[r2SCAN] orthorhombic CrF8Mn2Sr (100) surface (Cmmm), 10.5 Å film (remark: not the ground state): largest spin moment on one atom = 4.433 μB
[r2SCAN] monoclinic O8Ru3Sr2 (C2/m): density of states within about 0.4 eV of the Fermi level = 0.280 states/eV per atom, spin polarisation near the Fermi level = -89.45 %, largest spin moment on one atom = 1.307 μB
[r2SCAN] trigonal As2Mg2Sr (P-3m1): volume = 25.0 Å³ per atom
[GW (G0W0@r2SCAN)] monoclinic ordered Hf0.8Zr0.2Se2 (C2/m): computed band gap = 1.15 eV
[PBEsol+DMFT] tetragonal CrP (100) surface (I4_1md), 6.0 Å film: largest lasting moment of a d shell in the paramagnet = 3.215 μB, largest instantaneous moment of a d shell = 3.525 μB
[HSE12s] tetragonal AgBa2O4 (001) surface (I4/mmm), 19.3 Å film (remark: doubtful: it includes the strain energy of another functional's geometry): surface energy = 0.48 J/m²
[MS1] Lu2O5Zr, slab model of the (001) surface, about 11 Å thick (on the ordered crystal's own axes), with La for the outermost Lu: ionization energy = 3.09 eV
[HSE06] rhombohedral ordered Sc0.875Al0.125N (R-3m): formation energy = -1.97 eV per atom
[PBEsol] FeCo2Ni (P4mm), (110) surface, 3.5 Å film: density of states within about 0.2 eV of the Fermi level = 1.415 states/eV per atom, spin polarisation near the Fermi level = -70.52 %, largest spin moment on one atom = 2.906 μB
[r2SCAN+D3(BJ)] monoclinic Br6Cd2Sn (C2/m), neutral Sn-on-Cd antisite, 36-atom cell, from the pure elements: formation energy = 0.80 eV
[HSE06] tetragonal InPt9Sn2 (P4/mmm), neutral Pt-on-Sn antisite, 24-atom cell: density of states within about 0.4 eV of the Fermi level = 0.610 states/eV per atom
[r2SCAN+rVV10] tetragonal AlNbRh2 (110) surface (P4/mmm), 8.1 Å film: density of states within about 0.2 eV of the Fermi level = 0.809 states/eV per atom